Within r²SCAN ΔSCF, P replacing Se (PSe) in ZnSe (zinc selenide) (charge -1, atom: Se with 4 Zn at 2.44 to 2.50 Å, 4.0 Å from the defect) (remark: such values missed their lab check, which had only other elements) is found to have a binding-energy shift of the Se 3d photoemission peak from its position in the defect-free material of -0.40 eV, an initial-state contribution to the Se 3d core-level shift relative to the perfect crystal of -0.39 eV and a final-state contribution to the Se 3d core-level shift relative to the perfect crystal of -0.01 eV.

Within r²SCAN molecular dynamics, the As knock-on in AlAs (aluminum arsenide) (space group F-43m) (bonded to 4 Al, 144-atom cell at 0 K, kicked about 3° off [110], 33° from pointing at a bonded neighbour, on a line that passes 0.2 Å from the As atom 4.0 Å ahead, one trajectory after a recoil of 32.6 eV) is found to have a PKA kinetic energy at t = 678.64 fs of 0.28 eV and a PKA kinetic energy at t = 1013.89 fs of 0.42 eV.

Within RPBE//r²SCAN+rVV10, the reaction Zn(C2H5)2(g) + H* → ZnC2H5* + C2H6(g) (exchange with a surface group; the molecule's C atom bonds to the surface group's H atom, and the rest of the molecule stays on the surface) at a surface N atom on GaN(000-1):H (H on three top atoms in four, 1.05 nm² cell) (remark: not checked against measurements) is found to have an activation barrier from the adsorbed state of 1.13 eV, a transition-state energy relative to the separated reactants of 1.19 eV, a reverse activation energy from the adsorbed products of 1.25 eV and a maximum uphill energy along the full pathway through desorption, from any state to any later one of 1.19 eV.

P on Si's site next to P on Si's site in HfSiO4 (space group I41/amd) (in its lowest form at each charge) was studied in DFT (r2SCAN) (remark: not checked against measurements), where its lowest eigenvalue of the elastic dipole tensor in charge state 0 (positive for lattice expansion) equals 2.5 eV, its middle principal value of the elastic dipole tensor Pij at q = 0 (positive = expands the crystal) equals 3.1 eV and its highest principal component of the elastic dipole tensor, P_max (charge state 0, positive for expansion of the host) equals 6.9 eV.

gaseous CFI3 (name: fluorotriiodomethane) was studied in binary-encounter-Bethe (BEB) theory on G0W0 levels//ωB97X-D3(BJ) (remark: not checked against measurements), where its ionization rate constant Kiz for Maxwellian electrons at Te = 2 eV equals 9.3e-16 m³/s, its ionization rate constant Kiz for Maxwellian electrons at Te = 3 eV equals 6.6e-15 m³/s, its ionization rate constant Kiz for Maxwellian electrons at Te = 5 eV equals 3.7e-14 m³/s and its ionization rate constant Kiz for Maxwellian electrons at Te = 10 eV equals 1.6e-13 m³/s.

An O atom (bonded to 1 In, 1 Ga and 1 Zn; 2.67 Å from the defect) at an O vacancy holding two H (charge +2; as one H on metal and a hydroxyl; the missing O was bonded to 2 Ga and 1 Zn; nearest metals Ga at 1.7 Å, Zn at 2.1 Å, Ga at 2.9 Å, Ga at 3.1 Å and Zn at 3.3 Å) in amorphous In-Ga-Zn oxide (In:Ga:Zn = 1:2:1) was studied in LAK on r²SCAN geometries (remark: such values missed their lab check; a learned potential made the glass; includes a lasting rearrangement of the glass), where its ¹⁷O NMR quadrupolar coupling parameter C_Q equals 5.23 MHz.

Within BEEF-vdW on rescaled rev-vdW-DF2 geometries, one P atom filling a single Si vacancy 5.0 Å beneath the Si/Ti-terminated (210) facet of TiSi (axes b < c < a) (remark: the same calculation in rev-vdW-DF2 missed its lab check on pure metals) is found to have a ΔE for host + PH3(g) → host with P in place of one Si + 3/2 H2(g) + Si(s) of -0.62 eV.

An In atom (neighbours O at 2.07, 2.08, 2.11, 2.14 and 2.19 Å; nearest metal Ga at 3.14 Å; 5.97 Å from the defect) at an O vacancy with one H 6.0 Å away (charge 0; as H on metal; the missing O was bonded to 1 In and 2 Ga; the metals nearest to the vacant site are In at 2.0 Å, Zn at 2.2 Å, Ga at 2.5 Å, Ga at 3.0 Å and In at 3.1 Å) in non-crystalline In–Ga–Zn oxide with [In]:[Ga]:[Zn] = 2:3:1 was studied in LAK on r²SCAN geometries (remark: not checked against measurements; a learned potential made the glass; the isotropic part lacks core polarization; this form is never the stable one in HSE06), where its ¹¹⁵In hyperfine tensor average (Axx + Ayy + Azz)/3 equals 24.1 MHz, its ¹¹⁵In A-tensor principal value (smallest by absolute value) equals 22.5 MHz, its principal value of A(¹¹⁵In) with the second-largest magnitude equals 24.0 MHz and its largest-magnitude principal value of the ¹¹⁵In hyperfine tensor equals 25.8 MHz.